DFT results

r²SCAN gives orthorhombic Cu2Ni10Y5 (Imm2) a density of 7.25 g/cm³, an energy above competing phases of 51 meV/atom, a cohesive energy of 4.69 eV/atom and a states at Fermi level of 0.47 per eV per atom.
r²SCAN gives tetragonal Al4Au5Ir9Mn8 (P4/mmm) a density of 14.28 g/cm³, an energy above competing phases of 37 meV/atom, a cohesive energy of 5.24 eV/atom and a states at Fermi level of 0.38 per eV per atom.
r²SCAN+rVV10 gives cubic Sn4Cd4AgRh4Li3 (P-43m) a density of 9.08 g/cm³, an energy above competing phases of 54 meV/atom, a cohesive energy of 3.49 eV/atom and a states at Fermi level of 0.43 per eV per atom.
r²SCAN gives Zn47Cr15Zr2N64 (Cm) a density of 5.59 g/cm³ and a cohesive energy of 3.74 eV/atom.
r²SCAN+rVV10 predicts that rhombohedral In4CdAs4S (R3m) has a density of 5.44 g/cm³, an energy above competing phases of 13 meV/atom and a cohesive energy of 3.16 eV/atom.
As measured, GeTe (R3m) has a density of 6.2 g/cm³ (approximate) and a cohesive energy of 589 kJ/mol (heats of formation). r²SCAN+rVV10 gives rhombohedral germanium(II) telluride (GeTe) (R-3m) a density of 5.84 g/cm³, a cohesive energy of 3.35 eV/atom and a states at Fermi level of 0.034 per eV per atom.
r²SCAN+rVV10 predicts that rhombohedral HgLu2Se2S2 (R-3m) has a density of 6.71 g/cm³, an energy above competing phases of 157 meV/atom and a cohesive energy of 4.59 eV/atom.
r²SCAN predicts that rhombohedral La3NaO5 (R-3m) has a density of 5.98 g/cm³, an energy above competing phases of 33 meV/atom and a cohesive energy of 6.31 eV/atom.
HSEsol predicts that ZnAl32Sn15Te16 (P-4) has a density of 4.16 g/cm³.
GGA-PBEsol predicts that cubic Nb2Hg2O7 (Fd-3m) has a density of 8.13 g/cm³ and an energy above competing phases of -5 meV/atom.
r²SCAN+rVV10 gives monoclinic BeLiB5As (P21/c) a density of 3.21 g/cm³, an energy above competing phases of 120 meV/atom and a cohesive energy of 5.17 eV/atom.
r²SCAN predicts that trigonal Zr2ScNaB5 (P-3m1) has a density of 4.26 g/cm³, an energy above competing phases of 45 meV/atom, a cohesive energy of 6.09 eV/atom and a states at Fermi level of 0.26 per eV per atom.